Computed values

We ran PET-OMat-S (machine-learned potential) on TaW$_2$N$_3$ [P-6m2] and found that its Hill shear modulus is 147.6 GPa, its VRH Young's modulus is 387.0 GPa, its single-crystal elastic constant C11 is 585.4 GPa, its single-crystal elastic constant C12 is 189.5 GPa, its single-crystal elastic constant C13 is 240.7 GPa and its single-crystal elastic constant C33 is 562.1 GPa. We ran PET-OMat-S (machine-learned potential) on ordered Al$_{0.8}$In$_{0.2}$N [Immm] and found that its Hill shear modulus is 149.7 GPa, its VRH Young's modulus is 366.2 GPa, its isotropic Poisson ratio (VRH) is 0.223, its longitudinal acoustic velocity (polycrystalline average) is 9.010 km/s, its aggregate shear-wave velocity V$_S$ is 5.381 km/s and its Debye characteristic temperature from elastic data is 840.0 K. When MnFePd [Cm] is calculated with PET-OMat-S (machine-learned potential) (remark: doubtful), the Hill shear modulus is 47.28 GPa, the VRH Young's modulus is 124.8 GPa, the frequency of the highest optical mode at Γ in the computed cell is 259.6 cm-1, the isotropic Poisson ratio (VRH) is 0.320, the longitudinal acoustic velocity (polycrystalline average) is 4.527 km/s and the aggregate shear-wave velocity V$_S$ is 2.330 km/s. We ran MS2 on 2H-Si$_{0.5}$Ge$_{0.5}$ and found that its Hill shear modulus is 62.67 GPa, its VRH Young's modulus is 152.1 GPa and its total energy with respect to the Pmma structure is 30.16 meV per atom. When LaYTi$_2$O$_6$ [P4/mmm] is calculated with MACE-MPA-0 (machine-learned potential), the Hill shear modulus is 77.61 GPa, the VRH Young's modulus is 207.3 GPa, the single-crystal elastic constant C11 is 354.5 GPa, the single-crystal elastic constant C12 is 144.1 GPa, the single-crystal elastic constant C13 is 133.1 GPa and the single-crystal elastic constant C33 is 362.4 GPa. When Fe$_3$TlS$_3$ [P6$_3$/m] is calculated with PET-OMat-S (machine-learned potential), the Hill shear modulus is 8.88 GPa, the VRH Young's modulus is 21.04 GPa, the single-crystal elastic constant C11 is 19.00 GPa, the single-crystal elastic constant C12 is 12.28 GPa, the single-crystal elastic constant C13 is -6.71 GPa and the single-crystal elastic constant C33 is 69.34 GPa. We ran MACE-MPA-0 (machine-learned potential) on GeBiSbTe4 [R3m] and found that its Hill shear modulus is 8.48 GPa, its VRH Young's modulus is 23.73 GPa, its single-crystal elastic constant C11 is 54.76 GPa, its single-crystal elastic constant C12 is 28.00 GPa, its single-crystal elastic constant C13 is 33.00 GPa and its single-crystal elastic constant C33 is 53.04 GPa. When HfCoNiSi$_2$ [Cmme] is calculated with PET-OMat-S (machine-learned potential), the Hill shear modulus is 80.39 GPa, the VRH Young's modulus is 209.8 GPa, the isotropic Poisson ratio (VRH) is 0.304, the longitudinal acoustic velocity (polycrystalline average) is 5.732 km/s, the aggregate shear-wave velocity V$_S$ is 3.039 km/s and the Debye characteristic temperature from elastic data is 425.3 K.